- Sc2ZrCoCu2Al3 in Amm2, No. 38: DFT (r2SCAN) density of states within about 0.4 eV of the Fermi level 0.787 states/eV per atom
- MgFe3C in Pm-3m, No. 221, neutral vacancy on the magnesium sublattice, supercell size: 35 atoms, reference: pure elements: MS1 (remark: doubtful: it includes the strain energy of another functional's geometry) defect formation energy 2.2 eV
- LaSe2 in C2/m, neutral Cu interstitial, 24-atom cell, Se-rich: hybrid DFT (HSE06) (remark: doubtful: it includes the strain energy of another functional's geometry) defect formation energy 1.8 eV
- Fe4Pd4Ni5 in I4/m, No. 87: PET-OMat-S (machine-learned potential) elastic constant C44 99.65 GPa, Poisson's ratio (Hill average) 0.337, longitudinal speed of sound in a polycrystal 5.146 km/s, transverse speed of sound in a polycrystal 2.549 km/s, elastic Debye temperature 365.3 K
- InGaSb2 in R3m, No. 160, neutral indium-on-gallium antisite defect (site 1 of 2), cell size N_atoms = 32: HISS density of states within about 0.4 eV of the Fermi level 0.014 states/eV per atom
- In6N3PAs2 in P31m, No. 157: PET-OMAD-S (machine-learned potential) shear modulus (Hill average) 27.48 GPa, Young's modulus (Hill average) 73.82 GPa, elastic constant C11 115.2 GPa, elastic constant C12 56.02 GPa, elastic constant C13 53.19 GPa, elastic constant C33 157.0 GPa
- RhZn2Ga in P6_3/mmc, No. 194, (0001)-oriented surface, 7.9 Å slab: TM work function 4.3 eV
- Sr3CaIrO6 in R-3c, No. 167, fluorine incorporated on the oxygen sublattice, on 1 of 24 sublattice sites: vdW-DF-cx (remark: doubtful: it includes the strain energy of another functional's geometry) substitution energy -0.8 eV
- RhPtGe2 in Pmn2_1, No. 31, (100)-oriented surface, 9.1 Å slab: r2SCAN+rVV10 density of states within about 0.2 eV of the Fermi level 0.453 states/eV per atom
- Mg4Co in C2/c, No. 15, (001)-oriented surface, 7.8 Å slab: DFT (LDA) density of states within about 0.2 eV of the Fermi level 0.624 states/eV per atom, spin polarisation near the Fermi level -5.58 %, largest spin moment on one atom 0.774 μB
- InAl5 in P4/mmm, No. 123, germanium incorporated on the aluminum sublattice (site 1 of 3), on 1 of 20 sublattice sites: hybrid DFT (HSE06) density of states within about 0.4 eV of the Fermi level 0.371 states/eV per atom
- In2SnO5 in Cmcm, No. 63: DFT (LDA) (remark: doubtful: it includes the strain energy of another functional's geometry) energy of formation -1.9 eV/atom
- Zn2SiO4-V in Imma: hybrid DFT (HSE06) energy of formation -2.1 eV/atom; vs experiment: Zn2SiO4 (willemite, R-3): formation enthalpy = -1636.5 kJ/mol (298 K)
- Cu2Al3 in P-3m1: DFT (r2SCAN) density of states within about 0.4 eV of the Fermi level 0.232 states/eV per atom
- TaRu5Si4, (101)-cut slab, thickness t ≈ 9 Å (ordered-cell indices): hybrid DFT (HSE06) work function 4.5 eV
- CaY2Cu6 in P6/mmm, neutral Cu vacancy, 27-atom cell: DFT (r2SCAN) mean outward shift of the defect site's first shell of neighbours -0.033 Å, largest shift of a host atom 0.116 Å
- ScNiGa in Imma, No. 74: hybrid DFT (HSE06) computed band gap 0.0 eV
- Ca2Ru3O8 in C2/m, No. 12, (110)-oriented surface, 14.9 Å slab: DFT (PBEsol) (remark: doubtful) surface energy 1.0 J/m2
- La2OS2 in Cmc2_1, No. 36, (010)-oriented surface, 15.3 Å slab: DFT (r2SCAN) surface energy 0.9 J/m2
- Nb3Rh in Fm-3m, No. 225, neutral niobium-on-rhodium antisite defect, in the niobium-rich limit, using a cell of 32 atoms: optPBE-vdW (remark: doubtful: it includes the strain energy of another functional's geometry) defect formation energy -0.3 eV
- Ti4C2SSe in P-6m2, No. 187, (11-20)-oriented surface, 8.0 Å slab: DFT (LDA) density of states within about 0.2 eV of the Fermi level 0.577 states/eV per atom
- Y2Ni3IrGe4 in P-4m2, No. 115, neutral germanium-on-nickel antisite defect (4-fold site), supercell size: 30 atoms, reference: pure elements: hybrid DFT (HSE06) (remark: doubtful: it includes the strain energy of another functional's geometry) defect formation energy 1.4 eV
- Zr2Ta2Rh in I4/mmm, No. 139, (101)-oriented surface, 13.0 Å slab: DFT (r2SCAN) surface energy 2.3 J/m2
- yttrium disulfide in P2_1/c, No. 14, (001)-oriented surface, 7.7 Å slab: DFT (LDA) ionization energy 6.5 eV
- MgZr2Pt, (110)-cut slab, around 12 angstroms thick, outermost magnesium swapped out for indium: DFT (PBEsol) work function 4.0 eV
- Sr2Zn4Ga3Ge in C222, No. 21, neutral germanium-on-gallium antisite defect (4-fold site), supercell size: 30 atoms, reference: pure elements: PET-MAD-S 1.6 (machine-learned potential) defect formation energy 0.1 eV
- Rh3NiAl6 in P3m1: DFT (r2SCAN) energy of formation -0.8 eV/atom
- SrInP in Pnma, No. 62, (100)-oriented surface, 14.8 Å slab: hybrid DFT (HSE06) computed band gap 0.0 eV
- SrTl2SnCl6 in R3, No. 146, neutral vacancy on the thallium sublattice (site 2 of 2), supercell size: 30 atoms, reference: pure elements: hybrid DFT (HSE06) defect formation energy 2.1 eV
- TiV2Mn in Immm, (100) surface, 4.4 Å film: BEEF-vdW (remark: doubtful) density of states within about 0.2 eV of the Fermi level 1.145 states/eV per atom, spin polarisation near the Fermi level -6.69 %, largest spin moment on one atom 3.211 μB
- Hf2TiSe6 in P-31m, No. 162: r2SCAN+D3(BJ) energy of formation -1.5 eV/atom
- chalcopyrite-type ZGP, chromium incorporated on the zinc sublattice, on 1 of 8 sublattice sites: DFT (PBEsol) net spin moment of the cell 4 μB, largest spin moment on one atom 2.910 μB